Calculated properties

InGaZnO₄ (amorphous, quench rate = 270 K/ps), O atom (bonded to 1 In, 1 Ga and 1 Zn; to 1 In, 1 Ga and 2 Zn without the defect; 1.70 Å from the defect) at interstitial H (charge +1; as a hydroxyl; nearest metals Zn at 2.3 Å, In at 2.6 Å, Ga at 2.6 Å, Zn at 2.7 Å and In at 3.0 Å) by LAK on r²SCAN geometries (remark: such values missed their lab check; a learned potential made the glass) => ¹⁷O QCC (C_Q) 3.72 MHz
amidine formation on Ir(111) via Me-amd(ad) + HCOOH(ad) → HMe-amd(ad) + HCOO(ad), HMe-amd: N,N'-dimethylacetamidine, Me-amd: N,N'-dimethylacetamidinate by RPBE//rev-vdW-DF2 (remark: not checked against measurements) => reaction energy for separately adsorbed reactants and products 0.02 eV